Simulation summary

- C$_2$Cl$_4$S$_2$ in P2$_1$/c, #14: rVV10 heat of formation -0.08 eV atom⁻¹